Computed values

formula	space group	method	remark	net magnetic moment μ [μ_B/atom]
tetragonal TcLaN2	No. 123	r2SCAN+rVV10	the magnetic order is undecided	0.0
monoclinic ZrNaKTe3	No. 4	r2SCAN+rVV10	-	0.0
tetragonal Pr4O4TeSe	No. 123	r²SCAN	4f moments left out	0.0
tetragonal RuCoCaAs2	No. 119	r²SCAN	-	0.0
monoclinic Ca(OH)Br (calcium hydroxybromide)	No. 12	r2SCAN+rVV10	-	0.0
PbInTe2	R-3m	PBE	-	0.0
WO3	I4mm	r2SCAN+rVV10	-	0.0
orthorhombic CdAg2Cs2	No. 71	r²SCAN	-	0.0
C15 Laves phase Pt2Ba	-	PBE	-	0.0
tetragonal YSb2O4I	No. 123	r²SCAN	-	0.0
trigonal SnPbTe4	No. 164	r2SCAN+rVV10	-	0.0
cubic Pd3NaN	No. 221	r²SCAN	-	0.0
monoclinic NbAs2 (niobium diarsenide)	No. 12	r2SCAN+rVV10	-	0.0
Rb3PtSb	Cmcm	r2SCAN+rVV10	-	0.0
orthorhombic PbAuNa	No. 44	r²SCAN	-	0.0
hexagonal ZrNaS2	No. 194	PBE	-	0.2
BiNbS2	R3m	r²SCAN	-	0.0
orthorhombic ZnLi2GeS4	No. 31	HSE06	-	0.0
hexagonal Be2Ir3La	No. 191	r²SCAN	-	0.0
rhombohedral La2N4C	No. 166	r2SCAN+rVV10	-	0.0
tetragonal Mg8Ba3Ge6	No. 139	r²SCAN	-	0.0
monoclinic SnGa2Br4	No. 12	r2SCAN+rVV10	-	0.0
orthorhombic Ga2Cu3Ca	No. 65	PBEsol	-	0.0
tetragonal Ni4Ba3P4H2	No. 123	r²SCAN	-	0.0
tetragonal LaPbSe	No. 129	r²SCAN	-	0.0
triclinic VNb3Lu4O16	No. 1	r2SCAN+rVV10	-	0.0
tetragonal TaSiP	No. 129	r²SCAN	-	0.0
monoclinic RbGeF3	No. 11	r²SCAN	-	0.0
monoclinic Hg2CaCl6	No. 12	r2SCAN+rVV10	-	0.0
BaPb4S5	I4/m	r2SCAN+rVV10	-	0.0
orthorhombic CuLu2Si3	No. 44	r²SCAN	-	0.0
MgPdCuBe	P4/nmm	PBEsol	-	0.0